## c-HfO2 (111) slab in vacuum (Fm-3m, 5 cation layers), HF coverage of 1 per 44 Å² on each side
r²SCAN+rVV10 results
remark: not checked against measurements; the film left that phase as it relaxed, and what it became depends on the search
excess energy per surface area (mean of both faces, relative to the crystal and free HF at 0 K): 0.360 J/m²
energy relative to the bulk monoclinic (P21/c) phase and free HF at 0 K: 302.0 meV per cation